Computed values

Q: What does r2SCAN+rVV10//rev-vdW-DF2 give for the reaction MoO2I2(g) + 3/8 (CH3)2NNH2(g) → Mo(s) + 3/4 CO2(g) + 3/8 N2(g) + 1/2 H2O(g) + 2 HI(g) (remark: this method missed its lab check, putting depositions too far uphill)?
A: The electronic reaction energy is 1.49 eV, the reaction free energy with each gas at 1 bar (200 °C) is -0.17 eV, the reaction free energy with each gas at 1 bar (300 °C) is -0.46 eV and the reaction free energy with each gas at 1 bar (400 °C) is -0.75 eV.

Q: What does LC-ωPBE-D3(BJ)/SMD//B3LYP-D4 give for the oxidation of the Ge–Si bond in the SiGe cluster model Ge(SiH₃)₂F-SiH₃ by H₂O₂ in aqueous solution (microsolvated by 3 additional H2O, c(etchant) = 1 mol/L, oxidation in multiple steps) (remark: this method missed its lab check; the change with temperature is unreliable; ωB97M-V's barriers for Ge and SiGe are far above those from measured etch rates)?
A: The log10 of the Eyring rate per bond in s⁻¹ (80 °C, 1 mol/L of etchant) is -7.0.

Task: estimate the transition-state theory on optB88-vdW//r2SCAN+rVV10 result for bis(ethylcyclopentadienyl)ruthenium adsorbed on a full inhibitor layer of acetylacetone (enol) (bound by Hacac + OH* → C5H7O2* + H2O; 3.0 per nm²), less one molecule per cell, on hydroxylated monoclinic ZrO2(-111), with 4.5 bridging OH per nm² (1.33 nm² cell) (remark: not checked against measurements; the reference layer relaxed to a lower form; with estimated vibrations).
Answer: Arrhenius activation energy of molecular desorption (250 °C) 1.02 eV, log10 of the rate constant of molecular desorption in s⁻¹ (150 °C) 6.1, log10 of the rate constant of molecular desorption in s⁻¹ (250 °C) 8.5 and log10 of the rate constant of molecular desorption in s⁻¹ (350 °C) 10.0

Q: What does r2SCAN+rVV10 give for Zr(NEtMe)4 adsorbed on amorphous Al2O3 with 7.2 F per nm² (undissociated, 0.45 molecules/nm²) (remark: one small patch, and a learned potential made the glass; the surface is metastable, as it has a lower form)?
A: The net Bader charge on the adsorbate is 0.09 e and the vacuum level shift on adsorption is -1.35 eV.